First-principles data

B3LYP-D4/C-PCM with 12 explicit outer waters predicts that aqueous [Co(C5H7O2)(OH)(H2O)3] (octahedral, quartet, ligand bound by 2 carbonyl O; ligand, in any protonation state: acetylacetonate) has a mean bond length from Co to the ligand's carbonyl O of 2.077 Å, a mean bond length from Co to hydroxide of 2.031 Å, a mean bond length from Co to water of 2.201 Å, a number of hydrogen bonds donated to the outer waters of 6 and a number of hydrogen bonds accepted from the outer waters of 7.